GaNi2Ti2P in R3m / r2SCAN (remark: doubtful) / hole effective mass mh* harmonically averaged over directions: 0.928 m₀
RuCdP2 in R3m / r2SCAN / electronic density of states near the Fermi level (within about 0.2 eV): 0.796 states/eV per atom / mean Fermi velocity ⟨vF⟩: 3.738 10⁵ m/s
Ti2PbSrO6 in I-42m / PBEsol / computed electronic band gap: 1.86 eV [measured: Pb0.5Sr0.5TiO3 (alloy): optical gap = 3.55 eV (film)]
TeMo3O12 in Pm / LDA (remark: doubtful) / electronic density of states near the Fermi level (within about 0.4 eV): 0.095 states/eV per atom
SnGe2N4 in P21/m, -0.5% biaxial strain in the (100) plane / r2SCAN / lattice parameter along the a axis: 8.291 angstrom / unit-cell edge length b: 3.175 angstrom / cell length c: 8.303 angstrom / theoretical density: 5.551 g/cm^3 / average distance from each atom to its closest neighbor: 1.862 angstrom / minimum first-shell coordination distance d_min of N: 1.830 angstrom
Hg2CdZnS2Te2 in P3m1, (0001) biaxial strain, ε = +1% / Stillinger-Weber (force field) / mean atomic volume: 28.1 Å³/atom
Bi4Sb2Se9, sheet / PBE / EA: 5.28 eV
monoclinic InSe / PBE+D3(BJ) / modulus of rigidity (Hill average): 18.69 GPa / Hill-averaged Young's modulus: 47.23 GPa / relative energy vs. the P-6m2 polymorph: -2.34 meV/atom